Task: estimate the rev-vdW-DF2//r2SCAN+rVV10 result for a neutral Sb atom on N's site in GaN(0001)-(2×2)-Ga_ad, clean surface (cell cross-section 1.05 nm² parallel to the surface) (remark: r2SCAN+rVV10 missed its lab check; a structure isn't fully relaxed; includes a rearrangement of the surface; its electronic state is in doubt).
Answer: ΔE_seg from layer 6 to layer 2, negative when the atom prefers layer 2 -3.36 eV